With DFT-r2SCAN, we obtain for MnZr (P4/mmm) (remark: the magnetic order is undecided) a net moment of 0.00 μB per atom.